DFT results

formula & symmetry & system & functional & remark & density of states N(E) averaged over approximately E$_F$ ± 0.4 eV [states/eV per atom] \\
\hline
Ca4MgGa3 & P4/mmm & neutral Ga vacancy (site 3 of 3), 32-atom cell & r2SCAN+SOC & - & 0.496 \\
BaMnRhP2 & I-4m2 & - & r²SCAN & - & 0.551 \\
Nb$_6$WAl & Pm$\bar{3}$ & gallium substituting for aluminum, 1/4 substitution & r²SCAN & - & 0.789 \\
Heusler VRu$_2$Ga & - & - & AM05 & - & 0.326 \\
SrAuP & I$\bar{4}$m2 & neutral missing phosphorus atom, calculated in a cell of 30 atoms & GGA-PBEsol & - & 0.243 \\
Rb$_2$Mo$_3$As$_3$ & P$\bar{6}$m2 & potassium substituting for rubidium (site 1 of 2), 1/8 substitution & GGA-PBEsol & - & 0.538 \\
Pt$_5$Cu$_7$ & P3m1 & - & rMS-RPBEl & - & 0.537 \\
Y$_2$Co$_4$GaGe$_3$ & C222 & tin substituting for germanium (4-fold site), 1/9 substitution & r²SCAN & - & 0.737 \\
Ca$_3$ZnIn$_4$N$_4$ & I4mm & - & AM05 & doubtful & 0.120 \\
Mg$_5$RhCu & C2/m & - & SOGGA & - & 0.408 \\
Sr3Mg4La & P4/mmm & Na substituting for Sr (8-fold site), 1 in 12 & r²SCAN & - & 0.899 \\
Sc$_3$SiC & Pm$\bar{3}$m & - & WC & - & 0.443 \\
Ba$_4$Ag$_2$Ga & R$\bar{3}$m & platinum substituting for silver, 1/8 substitution & GGA-PBEsol & - & 0.806 \\
Y$_2$Pt$_4$Al$_3$Sn & C222 & - & HSE & - & 0.356 \\
Au$_5$Ag$_2$In$_3$ & C2/c & - & HISS & - & 0.240 \\
Heusler ScAu$_2$Al & - & - & DFT-LDA & - & 0.416 \\
AuIn2 & Fm-3m & Li substituting for Au, 1 in 8 & HSE12s & - & 0.284 \\
ordered Sn$_{0.5}$Ge$_{0.5}$ & Cm & - & r²SCAN & - & 0.107 \\
ZrTaIr2Si2 & P21/m & Al substituting for Si (9-fold site), 1 in 8 & MS0 & - & 0.483 \\
Hf2Cr3Al & R-3m & Ge substituting for Al, 1 in 4 & GGA-PBEsol & - & 1.058 \\
SrRu$_4$Sb$_{12}$ & Im$\bar{3}$ & germanium substituting for antimony, 1/24 substitution & r²SCAN & - & 0.523 \\
TaSn$_4$Se$_{10}$ & P$\bar{3}$m1 & - & HSE06+D3(BJ) & - & 0.148 \\
Sn$_2$Ge$_5$C & Pm & neutral missing tin atom (next to 3 Ge and 1 Sn), calculated in a cell of 32 atoms & HSE & - & 0.163 \\
BaPd3Ga4 & P4/mmm & neutral Ga vacancy, 32-atom cell & SOGGA & - & 0.460 \\